Calculated properties

| Formula | Space group | Theory | Remark | Highest Γ-point phonon frequency [cm-1] |
|---|---|---|---|---|
| SnNi6Ta | P4/mmm | HISS | without LO-TO splitting | 270 |